Simulation summary

* Pt$_2$In$_6$Te (platinum indium telluride) in I4/mmm, wavelength: 800, thickness: 10: PBE least plasma energy over polarisations 4.69 eV, reflectance at 800 nm 67 %, plasmonic quality −ε1/ε2 at 800 nm 0.42, lightness L* 85, redness a* -1, yellowness b* 3
* LaMg2Ga2 in I4/mmm: r2SCAN phonon-limited resistivity at 300 K 23.0 μΩ cm
* KTaO$_2$ (potassium tantalum oxide) in P-6m2: r²SCAN+rVV10 formation energy -2.37 eV per atom
* BiSbO$_3$ in P4$_1$: PBEsol formation energy -1.29 eV per atom
* ZnPdCl$_5$ (zinc palladium chloride) in I-4, wavelength: 633, thickness: 10: PBE, from the optical spectrum plasma energy of the free electrons 2.57 eV
* α-CdCrO$_4$: r2SCAN Fröhlich coupling α of the electrons 4.29, binding of the electrons' large polaron 208.7 meV, Fröhlich coupling α of the holes 3.03, binding of the holes' large polaron 141.7 meV, mean energy of the longitudinal polar phonons 45 meV, electronic permittivity behind the polarons 3.87
* LuRh$_2$B$_2$ (lutetium rhodium boride) in I4/mmm: PBEsol magnetic moment 0.00 μB per atom
* Ir$_3$Pd$_3$Pt$_4$H$_2$ (iridium palladium platinum hydride) in R-3m: r2SCAN volume 12.7 Å³ per atom